Simulation summary

When Ru<sub>3</sub>MoZr<sub>2</sub>Si<sub>3</sub> in No. 38 is calculated with DFT-PBEsol, the atomic volume is 15 Å3/atom.